Simulation summary

formula, symmetry, case, theory, γ_surf [J/m^2]
Ce3FeC3, Cmcm, (001) surface, DFT-r2SCAN, 1.09
tetragonal B2 Nb3 Ru5, P4/mbm, (101)-oriented surface, DFT-r2SCAN, 3.21
Ni2Pd, I4/mmm, (102) surface, DFT-r2SCAN, 1.88
orthorhombic As1 Pr1 Te1, Pnma, (111)-oriented surface, r²SCAN+rVV10, 0.87
orthorhombic C1 S2, Cmce, (101)-oriented surface, r²SCAN+rVV10, 0.11
Zr5Si4, P41212, (103) surface, DFT-r2SCAN, 2.08
orthorhombic MgSnN2, -, (010)-oriented surface, DFT-r2SCAN, 1.76
Lu2Ni21B6, Fm-3m, "(110) surface, no spin", RPBE, 1.98